the tetragonal polymorph of HfO2 (P42/nmc) with 12.5% of its cation sites taken by Y and 6.25% by Mo (unstressed, disorder represented by a single Hf26Y4Mo2O64 quasirandom cell) was studied in r2SCAN+rVV10 (remark: the tetragonal cell is distorted, and is tetragonal only on average), where its mean Born effective charge of Y equals 4.00 e, its mean Born effective charge of Hf equals 5.30 e, its mean Born effective charge of Mo equals 6.08 e and its mean Born effective charge of O equals -2.60 e.